Simulation summary

DD-RSH-CAM gives interstitial Cu in Ge4SeS3 (P-1) (an ordered alloy) a distance from the Cu atom to its nearest neighbour, S (charge +1) of 2.34 Å and a distance from the Cu atom to its nearest neighbour, S (charge -1) of 2.33 Å.